DFT results

Calculations on C2H4ClF6OSb in P21/c with r2SCAN+rVV10 yield a magnitude of C_Q(O) of 7.65 MHz, a frequency of the uppermost O NQR line of 2.20 MHz, a Cl-site V_zz of 33.9 ×10²¹ V/m², an asymmetry parameter η of the Cl EFG tensor of 0.57, a magnitude of C_Q(Cl) of 66.9 MHz and a frequency of the uppermost Cl NQR line of 35.2 MHz.